First-principles data

ErSi2 (space group Cmcm) by r2SCAN => average Bader charge of Er 1.52 e, average Bader charge of Si -0.76 e
cubic lithium copper titanium sulfide (LiCu3TiS4) (space group #215) by r2SCAN => average Bader charge of Li 0.90 e, average Bader charge of Cu 0.48 e, average Bader charge of Ti 1.66 e, average Bader charge of S -1.00 e
monoclinic stannous pyrophosphate (space group #15) by r²SCAN+rVV10 => average Bader charge of Sn 1.50 e, average Bader charge of P 3.88 e, average Bader charge of O -1.54 e
tetragonal strontium vanadium oxide (SrVO3) (space group #140) by r²SCAN+U => average Bader charge of Sr 1.63 e, average Bader charge of V 2.21 e, average Bader charge of O -1.28 e
cubic Tb-Hg compound TbHg (space group #221) by r2SCAN => average Bader charge of Tb 1.53 e, average Bader charge of Hg -1.53 e
monoclinic C18H10Cd2N4O12 (space group #12) by r²SCAN+rVV10 => average Bader charge of Cd 1.40 e, average Bader charge of C 0.75 e, average Bader charge of O -1.21 e, average Bader charge of N -1.29 e, average Bader charge of H 0.34 e
monoclinic MoK2I4O14 (space group #15) by r2SCAN => average Bader charge of K 0.89 e, average Bader charge of Mo 2.79 e, average Bader charge of I 2.71 e, average Bader charge of O -1.10 e
cubic copper nickel telluride (CuNiTe) (space group #216) by r2SCAN => average Bader charge of Cu 0.22 e, average Bader charge of Ni -0.10 e, average Bader charge of Te -0.12 e
orthorhombic Sr-In-Ga compound Sr3In8Ga3 (space group #71) by r2SCAN => average Bader charge of Sr 1.35 e, average Bader charge of In -0.37 e, average Bader charge of Ga -0.36 e
monoclinic potassium lithium vanadium oxide (KLiV2O6) (space group #15) by r2SCAN => average Bader charge of K 0.88 e, average Bader charge of Li 0.91 e, average Bader charge of V 2.27 e, average Bader charge of O -1.05 e
tetragonal magnesium copper silicide (MgCu6Si2) (space group #123) by r2SCAN => average Bader charge of Mg 1.66 e, average Bader charge of Cu -0.15 e, average Bader charge of Si -0.37 e
Ag3Zn2Ga6 (space group R-3m) by r2SCAN => average Bader charge of Ag -0.16 e, average Bader charge of Zn 0.06 e, average Bader charge of Ga 0.06 e